Simulation summary

With PBEsol, we obtain for Au_4 on clean Ta-terminated θ-TaN(0001) (lowest in energy among the heaped or upright isomers) a shortest Au-Au distance in the cluster of 2.72 angstrom, a closest contact with a surface Ta atom of 2.69 angstrom, a net atomic charge summed over the cluster, Bader method of -1.97 e, a ms of the cluster (Hirshfeld, net) of 0.0 μB and an E_adh, frozen free-cluster reference (positive = bound) of 11.61 eV.
Calculations on the gas-phase reaction RhH(CO)4 → RhH(CO)3 + CO with PBE0-D3(BJ) (remark: not checked against measurements) yield a molar reaction enthalpy at 298 K of 84.3 kJ mol⁻¹ and a ΔS_rxn (298 K, 1 bar) of 157 J/(mol K).